DFT results

monoclinic aluminum niobate by G0W0 from r²SCAN → complexity factor of the electrons by G0W0 3.8, electron mass by G0W0, in the lightest direction 0.72 mₑ, assured complexity factor of the electrons by G0W0 2.7, assured density-of-states mass of the electrons by G0W0 2.70 mₑ
rhombohedral Li2Sn2Se3 (lithium tin selenide) (R-3m) by HSE06 → calculated band gap 0.75 eV
cubic K2Pb2O3 (potassium lead oxide) (I213) by r2SCAN → formation energy -1.42 eV per atom
triclinic BaP8 (barium phosphide) (P-1) by r2SCAN → lattice thermal conductivity in its best direction at 300 K by the Boltzmann equation in r2SCAN 4.56 W/(m K)
tetragonal Cd3Mn2Te5 (cadmium manganese telluride) (I-4m2) by Meep, on r²SCAN with the gap of HSE06 → wire-grid extinction ratio at 365 nm 19.6 dB, wire-grid transmittance at 365 nm 71 %
orthorhombic Li2GeSe3 (Cmc21) by Boltzmann equation in r²SCAN → share of the lattice thermal conductivity that is tunnelling between modes at 300 K by the Boltzmann equation in r2SCAN 4.21 %, ratio of the best direction's lattice thermal conductivity to the worst's at 300 K by the Boltzmann equation in r2SCAN 1.34, lattice thermal conductivity in its worst direction at 300 K by the Boltzmann equation in r2SCAN 2.47 W/(m K), mean width of the phonons, as a share of their frequency, at 300 K by the Boltzmann equation in r2SCAN 2.13 %, mean lattice thermal conductivity at 300 K by the Boltzmann equation in r2SCAN 2.86 W/(m K)
tetragonal RbAu3In4 intermetallic (P4/mmm) by r2SCAN → density 9.20 g/cm³, energy above competing phases 20 meV/atom, cohesive energy 2.89 eV/atom, states at Fermi level 0.41 per eV per atom
orthorhombic BaPdSi2 (barium palladium silicide) (Pmmn) by r2SCAN → phonon-limited resistivity at 300 K along the best direction in r2SCAN, with any correction for spin-orbit coupling 17.68 μΩ cm
MgGeP2 (I-42d) by r²SCAN, under hydrostatic pressure → bulk modulus under hydrostatic pressure 71 GPa
Ta5W3 (P4/mmm) by r2SCAN → ratio of the second-greatest to the greatest of the three principal plasma energies 1, share of sunlight that a flat surface absorbs 37 %, transmittance of daylight through a film 10 nm thick 22 %, plasmonic quality −ε1/ε2 at 633 nm 0.00, reflectance at 633 nm 52 %, contrast of the reflectance between polarisations at 633 nm 2 points
tetragonal zircon BiVO4 (I41/amd) by HSE06 → calculated band gap 3.87 eV
orthorhombic HoCoSn intermetallic (Pnma) by r2SCAN → width of the hyperbolic range of photon energy 0.00 eV, chroma C* 1, lightness L* 72, redness a* 1, yellowness b* 1, least plasma energy over polarisations 1.55 eV
trigonal Sc4Cr2O9 (scandium chromium oxide) (P-3c1), (01-11) slab by r2SCAN → surface energy 1.74 J/m²
trigonal MgZn4Te5 (magnesium zinc telluride) (P3m1), gap: HSE06, wavelength: 589, thickness: 500 by r²SCAN with independent particles and HSE06's gap → spread of the onset of absorption between polarisations 0.10 eV, absorption coefficient at 589 nm 0.00 per μm, limiting solar efficiency of a film 500 nm thick 16.4 %, electronic permittivity by independent particles 6.83
tetragonal MgHgTe2 (magnesium mercury telluride) (I-42d), temperature: 300, mass of: Mg, mass: 200.6 by Boltzmann equation in r²SCAN, with Mg's mass set to 200.6 → share of the lattice thermal conductivity that is tunnelling between modes at 300 K by the Boltzmann equation in r2SCAN, with one element's mass changed 7.00 %, share of the heat-carrying phonons' scattering that is by four-phonon collisions at 300 K by the Boltzmann equation in r2SCAN, with one element's mass changed 35.0 %, free path beyond which half of the heat is carried at 300 K by the Boltzmann equation in r2SCAN, with one element's mass changed 41.4 nm, lattice thermal conductivity along a at 300 K by the Boltzmann equation in r2SCAN, with one element's mass changed 1.13 W/(m K), lattice thermal conductivity along b at 300 K by the Boltzmann equation in r2SCAN, with one element's mass changed 1.13 W/(m K), lattice thermal conductivity along c at 300 K by the Boltzmann equation in r2SCAN, with one element's mass changed 1.18 W/(m K)
La3B2N4 (Immm), (121) surface by r2SCAN → work function 1.69 eV
orthorhombic RaCu(AsO4)F (P212121) by r²SCAN+U → shear modulus 34 GPa, Young's modulus 89 GPa
Mg3TcN4 (Pmn21) by r2SCAN → bulk modulus 127 GPa
defect chalcopyrite HgAl2S4 by r2SCAN → lattice thermal conductivity in its best direction at 300 K by the Boltzmann equation in r2SCAN 2.62 W/(m K)
monoclinic Hg2Ge2As3P (C2) by r²SCAN+rVV10 → volume 24.3 Å³ per atom
cubic strontium titanate (Pm-3m) by r²SCANh, of the electrons alone, at long wavelengths → birefringence 0.000, refractive index 2.287; vs experimental value: refractive index = 2.409 (cubic, at 589 nm, synthetic); SrTiO3 (phase not stated): size of the birefringence = 0.001 (single crystal, 99% 18O-substituted, ferroelectric, approximate low-temperature maximum, zero field, rotating analyzer)
Mg2CoNb2O8 (C2/c) by HSE06 → calculated band gap 3.85 eV
monoclinic CsAgCl4 (cesium silver chloride) (C2/c) by r²SCAN's bands fitted to HSE06's (with spin-orbit coupling) → band gap of the bands used, in HSE06 with spin-orbit coupling 2.13 eV
rhombohedral CsErS2 (cesium erbium sulfide) (R-3m) by HSEsol (remark: without LO-TO splitting) → highest zone-center phonon 283 cm⁻¹
tetragonal Li2HgGeO4 (I-42m) by r²SCAN+rVV10 → formation energy -1.72 eV per atom
rhombohedral bismuth antimonide (R3m) by r²SCAN+D4 → bulk modulus 36 GPa
HgZn2Te3 (Cc), temperature: 300, grain: 20 by Boltzmann equation in PBEsol → mean lattice thermal conductivity at 300 K by the Boltzmann equation in PBEsol 2.24 W/(m K), lattice thermal conductivity in its worst direction at 300 K by the Boltzmann equation in PBEsol 1.98 W/(m K), ratio of the best direction's lattice thermal conductivity to the worst's at 300 K by the Boltzmann equation in PBEsol 1.22, mean width of the phonons, as a share of their frequency, at 300 K by the Boltzmann equation in PBEsol 2.08 %, share of the lattice thermal conductivity that is tunnelling between modes at 300 K by the Boltzmann equation in PBEsol 4.24 %, mean lattice thermal conductivity in grains of 20 nm at 300 K by the Boltzmann equation in PBEsol 0.699 W/(m K)
Mg3UN4 (I4/mmm) by Meep, on r²SCAN with the gap of HSE06 → wire-grid extinction ratio at 365 nm 1.7 dB, wire-grid transmittance at 365 nm 94 %
D019 WIr3 (P63/mmc) by r²SCAN, for the best-conducting or the mean polarisation (remark: above a zero of ε1 at 1.02 eV that is too damped to count) → energy of the lowest plasmon for the best-conducting or the mean polarisation 13.88 eV
monoclinic Zn3CoFe8O16 (zinc cobalt iron oxide) (Cm) by r²SCAN+U → density 5.29 g/cm³, energy above competing phases 6 meV/atom
orthorhombic CaTi2N3 (calcium titanium nitride) (Immm) by r2SCAN → density 4.55 g/cm³, cohesive energy 5.92 eV/atom, states at Fermi level 0.304 per eV per atom
tetragonal MgCdSn2P4 (magnesium cadmium tin phosphide) (I-4) by DD-RSH-CAM with spin-orbit coupling → calculated band gap 1.73 eV